Relaxed structures from a DFT study of N on Si's site near the interface of pseudomorphic Si0.75Ge0.25 on Si(001)

They can include metastable forms and reference structures, such as a clean host or a free molecule. Learned potentials proposed many of the starting structures, and made any amorphous part.

A periodic cell (Ge60NSi419, charge -1), relaxed in HSE06:
480
Lattice="12.174 12.174 0 -12.174 12.174 0 0 0 32.9198" pbc="T T T"
Si -0.61 1.85 0.694
Ge -1.83 5.468 0.717
Si 1.832 6.678 0.707
Si -6.704 7.922 0.707
Si 5.471 7.922 0.704
Ge -3.052 9.13 0.715
Ge 9.12 9.132 0.714
Ge 0.632 10.303 0.691
Si -7.902 11.56 0.718
Si 4.271 11.561 0.715
Si -4.258 12.769 0.688
Si 7.915 12.769 0.688
Si -0.609 14.024 0.692
Si -9.135 15.201 0.711
Si 3.038 15.2 0.711
Si -5.493 16.458 0.688
Si 6.68 16.457 0.69
Ge -1.83 17.645 0.715
Si 1.83 18.854 0.709
Ge 0.63 22.478 0.692
Ge 0.013 0.02 2.092
Si -1.205 3.624 2.113
Si 2.407 4.844 2.062
Si -6.065 6.104 2.056
Si -2.419 7.303 2.123
Si 1.235 8.471 2.11
Si -7.313 9.732 2.092
Si 4.86 9.732 2.087
Si -3.701 10.974 2.092
Si 8.471 10.975 2.091
Ge 0.015 12.193 2.091
Si -8.513 13.384 2.083
Si 3.661 13.383 2.083
Ge -4.863 14.613 2.085
Ge 7.311 14.612 2.088
Si -1.205 15.8 2.106
Si 2.405 17.017 2.061
Si -6.066 18.279 2.055
Si -2.422 19.479 2.123
Si 1.232 20.646 2.112
Ge 4.252 5.486 3.442
Si -4.257 6.699 3.441
Ge 4.251 17.659 3.44
Si -4.261 18.876 3.441
Si -3.008 3.015 3.49
Si 0.606 4.266 3.466
Si -0.585 7.882 3.481
Si 3.047 9.124 3.469
Si -5.497 10.341 3.47
Si 6.671 10.343 3.467
Ge -1.864 11.558 3.506
Ge 10.306 11.56 3.506
Si -10.306 12.776 3.473
Si 1.869 12.773 3.475
Si -6.702 13.96 3.467
Si 5.471 13.958 3.469
Si -3.007 15.195 3.483
Si 0.603 16.439 3.462
Si -0.591 20.059 3.483
Si 3.043 21.301 3.47
Si 3.616 7.308 4.848
Si -4.867 8.501 4.799
Si 7.296 8.506 4.797
Si -1.189 9.694 4.835
Si -9.703 10.965 4.83
Si 2.477 10.959 4.83
Si -6.082 12.166 4.846
Si 3.613 19.481 4.843
Si -1.2 21.873 4.839
Ge 1.212 2.425 4.879
Ge -3.634 4.868 4.865
Si 0.012 6.066 4.865
Si 6.091 12.163 4.851
Si -2.452 13.409 4.903
Si 9.719 13.404 4.914
Ge 1.211 14.598 4.876
Ge -7.302 15.789 4.886
Ge 4.872 15.788 4.884
Ge -3.64 17.044 4.862
Si 0.002 18.238 4.86
Si 1.832 6.665 6.236
Ge -6.689 7.865 6.207
Ge 5.484 7.867 6.218
Ge -3.02 9.055 6.218
Ge 0.635 10.346 6.232
Si -7.909 11.605 6.208
Si 4.267 11.598 6.217
Si -4.283 12.802 6.232
Si 7.886 12.79 6.247
Si 1.823 18.837 6.225
Ge -3.038 21.237 6.217
Ge 0.624 22.532 6.232
Si -0.636 1.814 6.287
Si 3.034 3.035 6.298
Si -1.778 5.448 6.266
Si -0.638 13.987 6.283
Si 3.033 15.208 6.294
Si -5.463 16.412 6.277
Si 6.713 16.41 6.273
Si -1.789 17.626 6.266
Si 2.439 4.863 7.641
Si -2.424 7.224 7.647
Si 1.223 8.475 7.601
Ge -7.289 9.767 7.6
Ge 4.886 9.765 7.622
Ge 8.532 10.944 7.647
Ge -3.622 10.957 7.616
Si 0.014 12.184 7.644
Si -8.512 13.385 7.633
Si 3.66 13.384 7.632
Si -4.869 14.598 7.634
Si 7.308 14.598 7.634
Si 2.431 17.036 7.631
Si -6.092 18.208 7.643
Si 6.087 18.209 7.633
Si -2.456 19.405 7.639
Si 1.205 20.65 7.58
Si 0.005 0.018 7.66
Si -1.202 3.639 7.66
Si -1.218 15.811 7.653
Si 0.632 4.246 9.028
Si 4.27 5.419 9.014
Si -4.26 6.629 8.983
Ge -0.58 7.876 9.047
Ge 3.015 9.116 9.032
Si -5.455 10.334 8.997
Si -1.776 11.549 9.021
Si 10.38 11.561 9.039
Si -10.333 12.792 9.008
Si 1.838 12.79 9.003
Si -6.694 14.014 8.998
Si 5.482 14.009 8.994
Si -3.048 15.186 9.014
Si 9.133 15.19 9.009
Si 0.616 16.427 9.012
Si 4.266 17.598 8.996
Si -4.272 18.796 9.001
Ge -0.618 20.078 9.015
Ge 3.003 21.291 8.994
Si 6.705 10.306 9.05
Si 1.282 2.443 10.39
Si -3.677 4.83 10.365
Ge 3.669 7.236 10.448
Ge 7.29 8.439 10.449
Ge -4.851 8.485 10.381
Si -1.206 9.74 10.42
Si -9.798 10.955 10.365
Si 2.38 10.97 10.388
Ge -6.05 12.17 10.374
Ge 6.123 12.181 10.394
Si -2.428 13.353 10.358
Si 9.741 13.375 10.382
Si 1.253 14.614 10.372
Si -7.302 15.799 10.414
Si 4.871 15.801 10.394
Si -3.703 16.992 10.383
Si 0.024 18.236 10.396
Ge 3.661 19.422 10.412
Si -1.221 21.925 10.43
Si 0.086 6.038 10.453
Ge -1.839 5.494 11.749
Ge -7.954 11.542 11.745
Ge -1.859 17.667 11.745
Ge -0.569 1.785 11.755
Si -6.671 7.852 11.796
Si -3.025 9.141 11.782
Si 9.135 9.147 11.798
Si 0.617 10.318 11.786
Ge 4.227 11.554 11.78
Si -4.203 12.769 11.767
Si 7.96 12.791 11.8
Ge -0.589 13.955 11.756
Si -9.1 15.185 11.811
Si 3.045 15.215 11.771
Si -5.483 16.378 11.802
Si 6.696 16.416 11.762
Si 1.808 18.836 11.801
Si 0.613 22.51 11.781
Si 1.887 6.604 11.9
Si 5.476 7.769 11.905
Si -2.47 7.324 13.148
Si 1.258 8.501 13.146
Si -3.641 10.949 13.145
Si -4.895 14.531 13.12
Si 7.334 14.619 13.138
Si 1.239 20.689 13.133
Ge -1.202 3.648 13.188
Ge -7.288 9.692 13.176
Ge 4.885 9.686 13.208
Si 8.541 10.967 13.17
Si -12.131 12.137 13.181
Si 0.011 12.116 13.173
Si -8.465 13.368 13.154
Si 3.614 13.4 13.159
Ge -1.249 15.815 13.194
Si 2.437 17.027 13.159
Si 6.097 18.22 13.163
Si -2.484 19.497 13.152
Si 2.568 4.785 13.303
Si -6.126 18.097 13.313
Si -3.067 3.07 14.547
Si 0.661 4.256 14.536
Si -4.266 6.691 14.53
Ge -0.617 7.944 14.523
Si -5.44 10.347 14.542
Si -1.832 11.556 14.52
Si 10.376 11.56 14.522
Si 1.827 12.736 14.528
Si -10.285 12.766 14.501
Ge 5.481 14.005 14.533
Si -3.148 15.229 14.517
Si 0.625 16.422 14.525
Si 4.255 17.65 14.529
Si -4.279 18.87 14.538
Ge -0.628 20.114 14.516
Si 3.026 9.089 14.578
Si 6.74 10.357 14.565
Ge -6.734 14.153 14.591
Si 3.02 21.282 14.553
Si 4.332 5.276 14.91
Si -6.103 12.187 15.817
Ge 1.416 2.481 15.916
Si -3.656 4.886 15.911
Ge 0.033 6.078 15.943
Si -4.869 8.514 15.892
Si 7.305 8.522 15.918
Si -1.235 9.778 15.927
Si 2.44 10.938 15.916
Si -9.729 10.959 15.896
Si 6.111 12.163 15.932
Ge -2.487 13.402 15.905
Ge 9.794 13.417 15.918
Ge 1.219 14.586 15.922
Si 4.869 15.859 15.925
Si -3.854 17.007 15.897
Ge -0.061 18.219 15.935
Si 3.628 19.463 15.905
Si -1.225 21.948 15.928
Si 3.662 7.288 15.95
N -7.504 16.449 16.398
Si -7.888 11.598 17.226
Si -8.831 15.504 17.189
Si -5.858 16.501 17.163
Si -0.498 1.877 17.299
Si -1.846 5.479 17.297
Si 1.854 6.747 17.341
Si -6.71 7.93 17.255
Si 5.47 7.959 17.296
Si -3.062 9.143 17.273
Si 9.126 9.139 17.278
Si 0.597 10.381 17.281
Si 4.262 11.58 17.277
Si -4.356 12.779 17.263
Si 7.923 12.792 17.301
Si -0.645 14.012 17.305
Si 3.066 15.238 17.299
Si 6.695 16.46 17.277
Si -1.981 17.607 17.277
Si 1.814 18.87 17.297
Si 0.617 22.547 17.266
Si -8.442 13.514 18.515
Si -5.008 14.673 18.52
Si 0.026 0.025 18.638
Si -6.098 6.113 18.633
Si -2.443 7.323 18.639
Si -7.313 9.771 18.61
Si -3.685 10.976 18.628
Si 8.525 10.964 18.65
Si 3.656 13.405 18.643
Si 7.303 14.628 18.64
Si -1.268 15.838 18.645
Si -2.457 19.479 18.633
Si 1.214 20.716 18.631
Si -1.206 3.667 18.653
Si 2.451 4.918 18.675
Si 6.057 6.13 18.653
Si 1.204 8.571 18.661
Si 4.866 9.776 18.656
Si -0.018 12.194 18.651
Si 2.423 17.053 18.654
Si -10.29 12.87 19.916
Si -3.146 15.249 19.926
Si -3.041 3.052 20.001
Si 0.613 4.29 20.008
Si 4.255 5.534 20.042
Si -4.271 6.714 19.999
Si -0.622 7.939 20.006
Si -9.13 9.16 19.982
Si 3.038 9.165 20.016
Si -5.495 10.355 19.995
Si 6.696 10.372 20.013
Si -1.857 11.581 19.991
Si 10.362 11.585 19.993
Si 1.817 12.805 19.999
Si -6.701 14.017 20.002
Si 5.479 14.017 20.005
Si 0.577 16.451 19.993
Si 4.254 17.673 20.003
Si -4.278 18.892 20.002
Si -0.617 20.094 19.982
Si 1.226 2.456 21.346
Si -9.72 11.02 21.306
Si -2.493 13.427 21.314
Si -3.675 17.057 21.346
Si -1.217 21.925 21.346
Si -3.655 4.884 21.355
Si -0.002 6.116 21.365
Si 3.641 7.348 21.393
Si -4.881 8.537 21.362
Si 7.294 8.542 21.367
Si -1.239 9.764 21.363
Si 2.427 10.987 21.371
Si -6.093 12.187 21.354
Si 6.087 12.196 21.371
Si 9.74 13.401 21.361
Si 1.197 14.63 21.354
Si 4.863 15.845 21.361
Si -7.31 15.851 21.361
Si -0.01 18.279 21.356
Si 3.645 19.506 21.353
Si -0.601 1.84 22.709
Si 3.04 3.066 22.721
Si -1.83 5.495 22.718
Si 1.814 6.724 22.737
Si -6.705 7.927 22.721
Si 5.475 7.942 22.739
Si -3.057 9.146 22.726
Si 9.13 9.148 22.716
Si 0.593 10.371 22.721
Si -7.918 11.586 22.712
Si 4.256 11.589 22.728
Si -4.274 12.795 22.717
Si 7.916 12.797 22.727
Si -0.65 14.024 22.687
Si 3.029 15.238 22.714
Si 6.693 16.448 22.72
Si -5.488 16.451 22.724
Si -1.841 17.662 22.706
Si 1.82 18.891 22.712
Si 0.623 22.559 22.68
Si 0 0.013 24.071
Si -1.216 3.665 24.074
Si 2.428 4.888 24.084
Si -6.093 6.1 24.08
Si 6.082 6.104 24.086
Si -2.442 7.317 24.082
Si 1.202 8.549 24.091
Si -7.312 9.757 24.076
Si 4.865 9.765 24.093
Si -3.662 10.973 24.083
Si 8.521 10.969 24.085
Si -0.027 12.202 24.065
Si -8.527 13.409 24.077
Si 3.641 13.415 24.081
Si -4.877 14.622 24.08
Si 7.303 14.623 24.083
Si -1.23 15.841 24.072
Si 2.427 17.064 24.076
Si -2.441 19.49 24.072
Si 1.218 20.729 24.058
Si -3.042 3.054 25.44
Si 0.604 4.275 25.444
Si 4.256 5.492 25.444
Si -4.266 6.705 25.443
Si -0.62 7.928 25.449
Si -9.136 9.146 25.435
Si 3.035 9.15 25.445
Si -5.488 10.361 25.441
Si 6.694 10.363 25.449
Si -1.836 11.58 25.444
Si 10.35 11.578 25.44
Si -10.352 12.796 25.438
Si 1.807 12.804 25.43
Si -6.702 14.011 25.441
Si 5.472 14.014 25.44
Si -3.05 15.227 25.44
Si 0.6 16.449 25.434
Si 4.255 17.663 25.439
Si -4.262 18.881 25.442
Si -0.609 20.106 25.424
Si 1.214 2.446 26.803
Si -3.657 4.876 26.803
Si -0.007 6.098 26.806
Si 3.645 7.319 26.801
Si -4.874 8.532 26.8
Si 7.303 8.532 26.803
Si -1.226 9.754 26.807
Si -9.743 10.97 26.799
Si 2.423 10.978 26.797
Si -6.095 12.185 26.804
Si 6.081 12.188 26.805
Si -2.441 13.405 26.808
Si 9.739 13.402 26.804
Si 1.21 14.626 26.8
Si -7.309 15.836 26.802
Si 4.865 15.837 26.801
Si -3.658 17.051 26.802
Si -0.004 18.278 26.793
Si 3.646 19.491 26.795
Si -1.219 21.923 26.799
Si -0.609 1.836 28.168
Si 3.042 3.051 28.165
Si -1.832 5.481 28.166
Si 1.823 6.706 28.164
Si -6.7 7.917 28.157
Si 5.475 7.918 28.158
Si -3.051 9.141 28.167
Si 9.13 9.14 28.164
Si 0.605 10.358 28.163
Si -7.919 11.573 28.167
Si 4.252 11.578 28.162
Si -4.269 12.79 28.165
Si 7.909 12.791 28.164
Si -0.611 14.013 28.167
Si 3.041 15.227 28.162
Si -5.484 16.439 28.165
Si 6.69 16.438 28.165
Si -1.829 17.659 28.159
Si 1.824 18.879 28.158
Si 0.609 22.529 28.16
Si 0.003 0.006 29.524
Si -1.22 3.658 29.535
Si 2.434 4.878 29.524
Si 6.076 6.09 29.523
Si -2.444 7.307 29.522
Si 1.218 8.532 29.525
Si -7.305 9.74 29.518
Si 4.867 9.743 29.515
Si -3.658 10.966 29.529
Si 8.519 10.966 29.526
Si 0.001 12.183 29.524
Si -8.525 13.4 29.53
Si 3.649 13.403 29.528
Si -4.878 14.612 29.53
Si 7.297 14.612 29.529
Si -1.22 15.836 29.531
Si 2.433 17.054 29.521
Si 6.076 18.264 29.522
Si -2.442 19.481 29.519
Si 1.219 20.704 29.523
Si 0.615 4.265 30.889
Si 4.255 5.481 30.895
Si -4.274 6.698 30.881
Si -0.612 7.909 30.875
Si -9.121 9.126 30.886
Si 3.053 9.127 30.885
Si -5.486 10.351 30.886
Si 6.689 10.353 30.882
Si -1.824 11.575 30.883
Si 10.351 11.575 30.882
Si -10.347 12.784 30.892
Si 1.827 12.785 30.891
Si -6.701 14.003 30.9
Si 5.473 14.003 30.898
Si -3.05 15.216 30.888
Si 9.123 15.215 30.891
Si 0.615 16.441 30.888
Si 4.254 17.655 30.894
Si -4.272 18.873 30.878
Si -0.611 20.084 30.873
Si -3.681 4.866 32.236
Si 0.019 6.097 32.244
Si -4.901 8.515 32.241
Si 7.273 8.516 32.237
Si -1.221 9.736 32.218
Si -9.699 10.96 32.24
Si 2.475 10.961 32.237
Si -3.681 17.042 32.234
Si 0.019 18.273 32.243
Si -1.221 21.909 32.217
Si 1.219 2.437 32.254
Si 3.649 7.304 32.264
Si -6.088 12.171 32.258
Si 6.085 12.172 32.256
Si -2.432 13.393 32.257
Si 9.742 13.392 32.258
Si 1.219 14.612 32.252
Si -7.319 15.828 32.262
Si 4.855 15.828 32.262
Si 3.649 19.478 32.265
